DFT results

When a two-dimensional (2D) nanosheet of trigonal GaSF [P3m1] (1 layer) is calculated with HISS (remark: doubtful), the ionization potential (IP) is 8.20 eV.

When a (100) slab of CaK2Br4 (about 12 Å thick (on the ordered crystal's own axes), with I for the outermost Br) is calculated with HISS+SOC, the ionization potential (IP) is 6.68 eV.

When the rhombohedral CrFrSe2 (11-20) surface [R-3m] (7.7 Å film) is calculated with LAK, the ionization potential (IP) is 3.34 eV.

We ran TASK on the (010) surface of Cd2HgSSe2 [Cmc21] (11.0 Å film) and found that its ionization potential (IP) is 5.86 eV.

We ran HSE12 on a two-dimensional (2D) nanosheet of monoclinic ordered Cd0.5Hg0.5Te [P21/c] (2 layers) and found that its ionization potential (IP) is 5.87 eV.

We ran DFT (LDA) on the orthorhombic SnGe2Se2Te (1 1 0) surface [Cmc21] (11.4 Å film) and found that its ionization potential (IP) is 4.77 eV.

We ran HISS on a sheet of Hf3TiS3Se5 [Pm] (2 layers) and found that its ionization potential (IP) is 6.48 eV.

When the rhombohedral AlGa4N2P3 (11-20) surface [R3m] (3.6 Å film) is calculated with HSE12s (remark: doubtful: this k-mesh is coarse for a metal), the ionization potential (IP) is 6.35 eV.

We ran DFT-PBEsol on the monoclinic Be2MgS3 (0 1 0) surface [Cc] (10.9 Å film) and found that its ionization potential (IP) is 6.13 eV.

When the rhombohedral ordered Cd0.25Hg0.75Se0.5Te0.5 (11-20) surface [R3m] (4.5 Å film) is calculated with BEEF-vdW, the ionization potential (IP) is 5.47 eV.

When a two-dimensional (2D) nanosheet of ordered Hf0.25Zr0.25Ti0.5S2 is calculated with optB88-vdW, the ionization potential (IP) is 6.39 eV.

When the cubic ordered Si0.5Sn0.5 (1 1 0) surface [I213] (10.1 Å film, hydrogen-capped) is calculated with DFT-r2SCAN, the ionization potential (IP) is 4.57 eV.

When the (0 1 0) surface of orthorhombic magnesium orthogermanate (Mg2GeO4) [Pbam] (9.0 Å film) is calculated with DFT (LDA), the ionization potential (IP) is 6.74 eV.

We ran HLE16 on a two-dimensional (2D) nanosheet of PtHf3S8 and found that its ionization potential (IP) is 7.95 eV.

We ran DFT (LDA) on a sheet of AsSeCl [P3m1] (1 layer) (remark: doubtful) and found that its ionization potential (IP) is 5.71 eV.

When the tetragonal ordered In0.8Ga0.2As0.2Sb0.8 (1 0 0) surface [I-4m2] (9.0 Å film) is calculated with DFT-HSE06, the ionization potential (IP) is 4.89 eV.

When a two-dimensional (2D) nanosheet of orthorhombic ThSrBr6 [Pmma] (2 layers) is calculated with r²SCAN+rVV10, the ionization potential (IP) is 6.98 eV.

We ran HSE12s on the (100) surface of BaAg2SiS2Te2 [C2] (7.1 Å film) and found that its ionization potential (IP) is 6.03 eV.

When a two-dimensional (2D) nanosheet of PtVSe4 is calculated with DFT-r2SCAN (remark: doubtful), the ionization potential (IP) is 5.43 eV.

When the monoclinic ordered Sr0.5Ca0.5O2 (0 1 0) surface [C2/m] (4.7 Å film) is calculated with HISS, the ionization potential (IP) is 5.24 eV.

We ran DFT-PBEsol on the (010) surface of Sc2Ge2Te5 [Cm] (8.8 Å film) and found that its ionization potential (IP) is 4.78 eV.

When a two-dimensional (2D) nanosheet of monoclinic ordered PtS0.75Se1.25 [Cm] (2 layers) is calculated with HSE06+D3 (remark: doubtful), the ionization potential (IP) is 5.27 eV.

When the orthorhombic ordered In0.5Al0.5N (0 1 0) surface [Pna21] (13.3 Å film) is calculated with DFT-PBEsol, the ionization potential (IP) is 5.64 eV.

We ran DFT (LDA) on a sheet of WMoSSe3 (remark: doubtful) and found that its ionization potential (IP) is 5.78 eV.